DFT results

At the PBEsol level, Y3Au2Zn3 (Cmcm) shows an enthalpy of formation of -0.60 eV atom⁻¹. At the r2SCAN level, the (110) surface of TiNi4 (I4/m) (15.9 Å film) shows a WF of 4.41 eV. According to HSE06, a Mn_Ru center in Ba2MgRuO6 (#225) (1 out of 4) (remark: not the ground state) has a ΔE_sub of -0.05 eV. According to PET-OMat-S (machine-learned potential), MnFe3Co2 (#65) has a bulk elastic modulus of 163 GPa. According to PBEsol, Ga4NAs2Sb (I-42m) has a volume of 20.3 Å³/atom. According to HSE06+D3, a sheet of HfW2O8 (P-3m1) (3 layers) has a cleavage energy E_cl of 0.44 J/m2. According to r2SCAN, a P_S center (site 3 of 5) in a sheet of Hf3Ti2S10 (1 out of 20) (remark: doubtful) has a WF of 6.50 eV. According to vdW-DF, a (110)-oriented surface of Ag3PTe4 (#31) (t_film = 11.3 Å) has a valence band maximum below the vacuum level of 4.87 eV. According to HSE06+D3(BJ), a sheet of Sb6S2Se2Te5 (C2/m) (2 layers) has a calculated energy band gap of 0.84 eV. According to HSE06, a Sr_i (q = 0) center in SrScPd2Al (#119) (supercell size: 25 atoms) has an average DOS within approximately ±0.4 eV of the Fermi level of 0.546 states/eV per atom. At the PBEsol level, a Fe_Zn center in defect chalcopyrite zinc aluminum telluride (1 out of 5) shows a net spin magnetization integrated over the cell of 4 Bohr magnetons and a largest single-site spin moment (m_max) of 3.076 Bohr magnetons. According to MS0, Ga2SSe2 (#8) has a calculated width of the largest electronic gap close to E_F of 1.134 eV and a calculated highest occupied to lowest unoccupied eigenvalue gap of 1.134 eV. According to HSE06, Ru3CoNi2Al6 (Amm2) (remark: doubtful) has an average DOS within approximately ±0.4 eV of the Fermi level of 0.235 states/eV per atom. At the LDA level, a (0001) film of Ti3Mo2 (about 9 Å thick ({111} on the underlying cubic axes), with V for the outermost Ti) shows an average DOS within approximately ±0.2 eV of the Fermi level of 1.483 states/eV per atom, a largest single-site spin moment (m_max) of 0.000 Bohr magnetons and a spin polarisation in the vicinity of the Fermi level of -2.23 %. At the PBEsol level, a (100)-oriented surface of ThPd2Ge2 (#139) (t_film = 6.4 Å) shows an average DOS within approximately ±0.2 eV of the Fermi level of 0.620 states/eV per atom. At the PBEsol level, a Co_Mn center in MnRh2Ga (#225) (1 out of 8) shows a ΔE_sub of 0.86 eV.